Simulation summary

| Formula | Space group | Case | Functional | Remark | Result |
|---|---|---|---|---|---|
| polar orthorhombic (Pca21) ZrO2 with Ba on 9.38% of the cation sites and compensating vacancies on 4.69% of the O sites | - | stress-free, one quasi-random Zr29Ba3O61 cell, single domain, axis 1 the long one and 3 along the polarization as counted from fluorite | HSE06 | not checked against measurements; the polar phase is strongly distorted | elastic constant C11 255 GPa; elastic constant C22 312 GPa; elastic constant C33 326 GPa; elastic constant C23 108 GPa; elastic constant C13 84 GPa; elastic constant C12 98 GPa |
| Mg+Mo co-substituted ZrO2 with the tetragonal P42/nmc structure (cation-site fractions: 3.12% Mg, 3.12% Mo) | - | fully relaxed, single Zr30MgMoO64 SQS | HSE06 | the same calculation in r2SCAN+rVV10 missed its lab check | tr(ε^S)/3 (static, relative) 46.3; smallest principal component of the clamped static dielectric tensor 19.9; middle eigenvalue of the static dielectric tensor at fixed strain 58.1; largest principal static relative permittivity ε^S 61.0 |
| 4H-silicon carbide | - | pair made of a C interstitial and a C interstitial, 4H polytype, charge +2, Cs symmetry, local vibrational mode: the 3rd highest of 4 | r²SCAN | - | wave number within the harmonic approximation 1115 cm-1; wavenumber ν̃ in the harmonic approximation with both defect C atoms labelled with C-13 instead of C-12 1101 cm-1 |
| (Al, Ta) co-doped monoclinic HfO2 (P21/c) with 6.25% Al and 6.25% Ta on the cation sites | - | fully relaxed, single Hf28Al2Ta2O64 SQS | LDA | not checked against measurements | mean optical dielectric constant 4.98 |
| Ti(CH3CH(CH3)OH)(CH3CH(CH3)O)(NH) adsorbed on N/Ti-terminated TiN(100) | - | - | r2SCAN+rVV10//rev-vdW-DF2 | the same calculation in rev-vdW-DF2 missed its lab check; some starts fell apart, so it may be short-lived | energy of formation from Ti(s), CH4(g), H2O(g), NH3(g) and H2(g) 1.13 eV |
| hydroxylated monoclinic HfO2(-111), with 2.3 terminal OH and 2.3 bridging OH per nm² | - | surface O atom (bonded to 3 Hf, and to Hf of the adsorbate; 1.3 Å below the adsorbate-free surface's top heavy atom) beside reacted HfCl4 (split into Cl3Hf (on Hf and O) and Cl (on Hf)), coverage 0.76 per nm² | HSE06 ΔSCF on r2SCAN+rVV10 geometries | its lab check passed, but had no case like this; other products may be lower | O 1s BE (vs. E_vac of the adsorbate-free surface, one-point calibration to experiment) 535.71 eV; O 1s CLS relative to the substrate component 0.52 eV |
| substrate-free film with 7 layers of cations cut parallel to (010) from a theta-phase Al2O3 crystal (C2/m) | - | indexed with a = 11.8 Å, b = 2.9 Å, c = 5.6 Å, no adsorbates | one-shot HSE06 on r2SCAN+rVV10 orbitals and geometries | not checked against measurements; it may have no barrier to the lower form; only metastable | surface energy γ (mean of both faces) 1.96 J/m^2; energy relative to the bulk α (corundum, R-3c) phase 605.6 meV per cation |
| Mo (molybdenum) | Im-3m | B atoms dispersed at random in the lattice interstices, concentration of 6.0 per 100 host sites | GGA-PBEsol | - | minimum interatomic distance r_min for B-B pairs 2.83 angstrom; shortest B–Mo distance 1.97 angstrom; minimum interatomic distance r_min for Mo-Mo pairs 2.44 angstrom |
| bare Ir(111) | - | Cl atom (bonded to Ti, and to Ir of the surface; one of 3 alike) of intact adsorbed TiCl4, coverage 0.98 per nm² | RPBE ΔSCF on r2SCAN+rVV10 geometries | not checked against measurements | Cl 2p3/2 binding energy plus the adsorbate-free surface's work function minus the 2p3/2 binding energy of Cl bonded to Ti in gaseous TiCl4 -2.34 eV |
| otherwise clean Si(001)-2×1, with its top layer of Ge | - | reaction PHC(CH3)3* → PC(CH3)3* + H* (decomposition of an adsorbed fragment; the group's H moves to a surface Ge atom that is three or more bonds from its site, and its P atom bonds to a surface Ge atom that is two bonds from its site) at the two atoms of one dimer (Ge-PHC(CH3)3 and Ge-H), 2.36 nm² cell | r2SCAN+rVV10 | this method missed its lab check on barriers | ΔE‡ 1.31 eV; E_a,rev 1.13 eV |
| amorphous oxide with a metal composition of In:Ga:Zn = 5:1:6 | - | O atom (bonded to 2 In and 2 Zn; 2.87 Å from the defect) at interstitial H (charge -1; as H on metal; nearest metals In at 1.8 Å, Zn at 2.2 Å, Zn at 2.5 Å, Zn at 3.2 Å and In at 3.3 Å) | r²SCAN | not checked against measurements; a learned potential made the glass; usually not the lowest form at this charge; without the cell's charged background, about 0.2 eV higher per unit of positive charge; with the core hole its sign may differ | initial-state chemical shift of the O 1s binding energy from its mean in the defect-free film -0.37 eV; O 1s BE shift (initial state only, same atom, defective minus pristine) -0.12 eV |
| amorphous In-Zn-O with In:Zn = 1:1 | - | O atom (bonded to 4 Zn; 2.95 Å from the defect) at interstitial H (charge -1; as H on metal; nearest metals Zn at 1.7 Å, In at 1.8 Å, In at 3.1 Å, Zn at 3.1 Å and In at 3.3 Å) | HSE06 on r2SCAN geometries | such values missed their lab check; a learned potential made the glass; usually not the lowest form at this charge; includes a lasting rearrangement of the glass | ¹⁷O QCC (C_Q) 1.91 MHz |